Computed values

Nb6FeSn (space group Pm-3), Zn substituting for Fe, 1 in 4; PET-OMat-S (machine-learned potential); substitutional energy: -0.27 eV
Pb3PdO4 (space group I4/mmm); WC; density of electronic states g(E) within roughly 0.4 eV on either side of the Fermi level: 0.076 states/eV per atom
Cu2HfSe2Te (space group C2/m), (110) face, film thickness 11.5 Å; hybrid DFT (HSE06); E_vac − E_CBM: 4.25 eV
BaPtIn3 (space group P4/nmm), (100) face, film thickness 9.6 Å; HSE12s; theoretical electronic band gap: 0.00 eV
V3Cu (space group Cmmm), (010) face, film thickness 5.8 Å; DFT (r2SCAN); E_vac − EF: 4.51 eV
NiBiTe (space group P3m1), (11-20) face, film thickness 4.0 Å; r2SCAN+rVV10 (remark: doubtful: it includes the strain energy of another functional's geometry); γ_surf: 0.64 J m-2
Ga2Al5P4As3 (space group R3m), nitrogen at the phosphorus position (NP) (site 3 of 4), 1-in-16 replacement; DD-r2SCANH; theoretical maximum gap around the Fermi energy: 1.375 eV; theoretical E_gap (HOMO-LUMO): 1.375 eV
SnMoSe3Te (space group Pm); DFT-LDA (remark: doubtful: it includes the strain energy of another functional's geometry); E_form: -0.19 eV per atom
MgCdHg2Se4 (space group P3m1), neutral Mg vacancy, 32-atom cell, from the pure elements; MACE-MPA-0 (machine-learned potential); defect formation enthalpy ΔHf: 3.52 eV
digallium trisulfide (Ga2S3), cobalt at the gallium position (CoGa) (6-fold site) in a sheet, 1-in-16 replacement; DFT (r2SCAN); substitutional energy: 0.77 eV
ordered Mg0.5Zn0.5Ag (space group Fm-3m), (110) face, film thickness 9.0 Å; DFT (r2SCAN); average nearest-neighbour interatomic distance: 2.748 angstrom; vertical distance between the film's topmost and bottommost nuclei: 7.135 angstrom; min. internuclear distance: 2.724 angstrom
Ti2VAu (space group P42/mmc), Mn substituting for Ti, 1 in 16; hybrid DFT (HSE06) (remark: doubtful: the cells may be in different spin or electronic states, so their differences needn't come from the stated change); density of electronic states g(E) within roughly 0.4 eV on either side of the Fermi level: 0.449 states/eV per atom; total spin moment per cell: 7.69 Bohr magnetons
KNa2YBr6 (space group R3); hybrid DFT (HSE06); theoretical electronic band gap: 5.79 eV
Na2C2PN (space group Pmm2); DFT (r2SCAN); density: 1.635 g/cm^3; average nearest-neighbour interatomic distance: 1.795 angstrom; average N nearest-neighbor distance: 1.175 angstrom; average P nearest-neighbor distance: 1.571 angstrom
In3N2P (space group Imm2), (100) face, film thickness 7.4 Å; DFT (PBEsol); E_vac − E_CBM: 4.48 eV
ordered Hf0.25Zr0.75O2 (space group P422); DFT (PBEsol); electron band mass: 0.90 mₑ